First-principles data

r2SCAN on r2SCAN+rVV10 geometries gives a Cl atom (bonded to Mo) of intact adsorbed MoO2Cl2 on clean Si-Co-Si trilayer-terminated CoSi2(111) (coverage 0.91 per nm²) (remark: partly dissociated, with a bond stretched by over 18%) a Bader charge of Cl (ground state) of -0.53 e, a Bader charge of Cl (with the core hole, counting its charge) of 0.04 e and an adsorbate's gain of Bader electrons with the core hole (which overstates the charge transfer) of 0.74. ωB97M-V//ωB97X-D3(BJ) predicts that the polar dissociation of an isolated BBr2(SH) molecule to BBr2⁺ and SH⁻ by electron impact (remark: not checked against measurements) has a thermochemical threshold energy at 0 K of 9.27 eV.